Computed values

Q: What does r2SCAN+rVV10 give for the polar Pca2₁ phase of HfO2 with 6.25 cat.% Y and 6.25 cat.% P (zero external stress, single Hf28Y2P2O64 SQS cell, concerted ferroelectric switching via tetragonal geometry) (remark: not checked against measurements; the tetragonal structure is distorted)?
A: The ΔE between final and initial polarization states, E_final − E_initial, with dopants kept on their original sites is -14.3 meV per formula unit and the ½ΔP on switching, c-axis component is 39.6 μC/cm².